Formula; System; Theory; Remark; Result
amorphous indium-zinc oxide (1:3 In:Zn); "Zn atom (with a share of the trapped electrons; neighbours O at 1.96, 2.01 and 2.01 Å; nearest metal Zn at 2.80 Å; 1.48 Å from the defect) at an O vacancy (charge 0; the missing O was bonded to 1 In and 3 Zn; nearest metals Zn at 1.5 Å, Zn at 1.5 Å, In at 2.1 Å, Zn at 2.5 Å and Zn at 3.0 Å)"; r2SCAN ΔSCF; "not checked against measurements; a learned potential made the glass; it may ionize in a larger cell"; EB(Zn 2p) − ⟨EB(Zn 2p, defect-free film)⟩ 0.08 eV
amorphous Ga-Zn oxide (Ga:Zn = 1:5); metal with a share of the trapped electrons at an O vacancy (charge 0); r2SCAN ΔSCF; "not checked against measurements; a learned potential made the glass; some sites include a lasting rearrangement of the glass"; "Zn 2p core-level shift (CLS) averaged over 34 Zn sites and referenced to the mean Zn binding energy in the defect-free film 0.10 eV; lowest shift in Zn 2p core-electron binding energy (ΔCEBE) among 34 zinc sites, measured from the zinc mean in the defect-free film -0.63 eV; shift in Zn 2p core-electron binding energy (ΔCEBE) from the Zn average of the film without defects, maximum of 34 zinc sites 0.74 eV; 1σ spread of the Zn 2p core-level binding-energy shift over 34 sites where that atom is Zn 0.39 eV; mean Zn 2p core-level binding-energy shift over the 6 sites bonded to 2 O (relative to the Zn mean in the defect-free film) 0.57 eV; mean Zn 2p core-level binding-energy shift over the 28 sites bonded to 3 O (relative to the Zn mean in the defect-free film) 0.00 eV"